DFT results

[hybrid DFT (HSE06)] SrBeSbH (space group P3m1), uniaxially strained by -3% along [0001]: a-axis length = 4.243 Å, cell parameter along the c axis = 4.771 Å, mass density = 4.897 g cm⁻³, mean nearest-neighbour (NN) spacing = 1.978 Å, shortest Sr–neighbor distance in the first coordination shell = 2.492 Å, first-shell Sr bond distance (max.) = 2.492 Å
[SevenNet-0 (machine-learned potential)] LaY4Cu (space group P4/mmm): K0 = 42 GPa